{"compound": "Si(100)-(2×1) with H-Si-Si-H surface dimers (one H per dimer atom)", "system": "reaction BCl3 → BCl2* + Cl* (opening one of the surface's Si-Si bonds), supercell area of 1.18 nm²", "method": "optB88-vdW//r2SCAN+rVV10", "remark": "r2SCAN+rVV10 missed its lab check on barriers", "activation barrier (from the adsorbed state) [eV]": 1.75, "transition-state energy (relative to the separated reactants) [eV]": 1.39}
{"compound": "methylated amorphous SiO2 (a model of SiOCH), with 2.8 Si-CH3 and 1.4 OH per nm²", "system": "reaction imidazole → N2C3H3* + H* (by N-H scission, opening one of the surface's Si-O bonds), 1.45 nm² cell", "method": "ωB97M-V//r2SCAN+rVV10", "remark": "r2SCAN+rVV10 missed its lab check on barriers; a lower path may exist; one patch of a glass that a learned potential made; the slab may have a lower form", "activation barrier (from the adsorbed state) [eV]": 2.62, "transition-state energy (relative to the separated reactants) [eV]": 1.56}